DFT results

TiCrPt6 (P4/mmm) by r2SCAN + SOC => orbital moment of Ti for c-axis magnetisation -0.033 μB, titanium orbital moment m$_{orb}$ for S ∥ a -0.028 μB, chromium orbital moment m$_{orb}$ for S ∥ a 0.068 μB
tetragonal La$_5$Ni$_2$Bi (I4/mcm) by r²SCAN => Bi quadrupolar coupling constant C$_Q$ (absolute value) 26.9 MHz, highest Bi NQR frequency 4.49 MHz
IrAgZn2 (P4/mmm), 193Ir Mössbauer spectrum by r²SCAN => Ir quadrupole splitting -2.12 mm/s, iridium electric field gradient (V$_{zz}$) -13.7 ×10²¹ V/m², (V$_{xx}$ − V$_{yy}$)/V$_{zz}$ at the Ir site 0.00
InAlP$_2$(001)/Au$_2$Pb interface by r2SCAN with HSE06 band edges (remark: this method failed its lab check) => electron injection barrier 1.24 eV, hole injection barrier 0.99 eV
monoclinic HfO$_2$, tungsten–oxygen defect pair (W$_\text{Hf}$–O$_\text{i}$) by HSE (remark: W_Hf–O_i(+2) is lower with its parts further apart) => metastable ε(3+/2+) − E$_v$ 0.59 eV, metastable E$_c$ − ε(3+/2+) 5.13 eV, metastable ε(2+/+) − E$_v$ 2.07 eV, metastable E$_c$ − ε(2+/+) 3.65 eV
C-type Dy$_2$O$_3$, dysprosium-site antimony (Sb$_\text{Dy}$), site 8a at 0 0 0, in the growth that favours it most by r2SCAN with HSE06 band edges => defect formation energy at mid-gap 0.74 eV
tetragonal Au$_2$GaAl$_3$ (P$\bar{4}$m2), 197Au nuclear gamma resonance (NGR) spectrum by r²SCAN => Au quadrupole splitting -0.26 mm/s
orthorhombic Ca$_2$FeAlO$_5$ (Pnma) by r2SCAN + SOC => MCA constant 0.015 MJ/m³, magnetocrystalline anisotropy (MCA) 0.0097 meV per magnetic atom